DFT results

formula & symmetry & case & functional & remark & result & measured \\
\hline
tetragonal HgMg$_4$O$_5$ & No. 87 & - & DFT (PBEsol) & doubtful & hole eff. mass (directional harmonic avg.) 1.834 mₑ & - \\
tetragonal BiTi$_2$ & No. 139 & - & WC & doubtful: it includes the strain energy of another functional's geometry & formation energy from the elements -0.20 eV atom⁻¹ & - \\
rhombohedral Al$_2$MgSiO$_6$ & No. 148 & - & MACE-MPA-0 (machine-learned potential) & - & formation energy from the elements -2.93 eV atom⁻¹ & - \\
InGaS2 & P21/m & +1.6% biaxial strain in the (010) plane & r2SCAN meta-GGA & - & E(ε) − E(0) 1.635 meV/atom; half-trace of the in-plane stress tensor (compression negative) 0.559 GPa & - \\
rhombohedral InYSTe & No. 160 & - & optPBE-vdW & - & V/N 31.1 Å3/atom & - \\
Lu3AgO6 & P2/m & - & DD-PBE0+SOC & - & theoretical band gap E$_g$ 2.39 eV & - \\
orthorhombic IrTi$_2$Si$_5$ & No. 21 & - & rev-vdW-DF2 & doubtful: it includes the strain energy of another functional's geometry & formation energy from the elements -0.46 eV atom⁻¹ & - \\
orthorhombic ZrSi$_2$C$_3$ & No. 44 & +3% [010] uniaxial strain, lateral dimensions fixed & HSE06 hybrid DFT & without LO-TO splitting & highest Γ-point phonon frequency 785 cm⁻¹ & - \\
orthorhombic ZrLi$_2$Rb$_2$Te$_4$ & No. 21 & - & DFT-LDA & - & theoretical band gap E$_g$ 1.31 eV & - \\
Sc2AlN3 & Pmmm & - & DFT-LDA & - & theoretical smallest valence-to-conduction band gap at the same k-point 0.222 eV & - \\
tetragonal CrCo$_2$Te$_4$ & No. 111 & - & BEEF-vdW & not the ground state; doubtful & net spin moment 0.30 μ_B/atom & - \\
NiAs-type NbS & - & initial structure: NiAs type & DFT (PBEsol) & - & a 3.253 angstrom; lattice constant c 6.600 angstrom; volumetric mass density 6.860 g/cc; average nearest-neighbor distance ⟨d$_{NN}$⟩ 2.500 angstrom; shortest Nb nearest-neighbor distance 2.500 angstrom & a = 3.32, c = 6.46 Å (NiAs type) \\
NaCl-type GaN & - & - & DFT (PBEsol) & - & theoretical smallest valence-to-conduction band gap at the same k-point 2.818 eV & GaN (hexagonal, P63mc): band gap 3.36 eV (300 K) \\
tetragonal RhIr$_5$ & No. 123 & - & r2SCAN meta-GGA & - & electron-phonon resistivity at 300 K 5.6 μΩ·cm & - \\
cubic InBa$_3$O & No. 221 & - & DFT (PBEsol) & - & formation energy from the elements -1.30 eV atom⁻¹ & - \\
tetragonal ScRbO$_2$ & No. 129 & - & DFT (PBEsol) & - & minimum optical phonon frequency ω$_{min}$ at the Γ point (imaginary modes negative) 74.03 cm⁻¹; ε$_∞$ (isotropic average) 3.362; directionally averaged lattice thermal conductivity κ$_L$ at 300 K 5.068 W m⁻¹ K⁻¹; κ$_L$ perpendicular to c at 300 K 6.069 W m⁻¹ K⁻¹; c-axis κ$_{lat}$ at 300 K 3.065 W m⁻¹ K⁻¹; direction-averaged lattice contribution to the thermal conductivity at 300 K with every element isotopically pure 5.089 W m⁻¹ K⁻¹ & - \\